Calculated properties

Cl substituting for W at the coincidence interface of tetragonal WSi2(110) with Si-terminated 3C-SiC(111), one solute atom per 0.71 nm², matched at 4:9 surface cells, rotated by 0.2°, SiC strained by -1.7% and -2.5% / RPBE (remark: not checked against measurements; an idealized interface, with no sites tried inside the SiC; the solute relaxes over 1 Å off that site) / segregation energy at the most stable site, relative to a substitutional site in bulk WSi₂ (negative = favorable segregation): -3.45 eV
Cl substituting for Si at the (114)[1-10] symmetric tilt grain boundary in C11b WSi2, substituting for Si 0.7 Å from the boundary plane, one solute atom per 0.82 nm² / r2SCAN meta-GGA (remark: not checked against measurements) / bulk-to-segregation-site energy difference for the solute, substitutional in bulk WSi₂ as reference (negative = exothermic segregation): -1.37 eV
B substituting for Si at the coincidence interface of tetragonal WSi2(110) with Ti-terminated TiN(111), one solute atom per 0.71 nm², matched at 4:9 surface cells, rotated by 0.2°, TiN strained by 1.2% and 0.4% / DFT (PBEsol) (remark: not checked against measurements; an idealized interface, with no sites tried inside the TiN) / segregation energy at the most stable site, relative to a substitutional site in bulk WSi₂ (negative = favorable segregation): -0.70 eV